Computed values

According to RS-DDH, KSeO₂H in P2₁/m, #11 has a calculated band gap of 5.16 eV.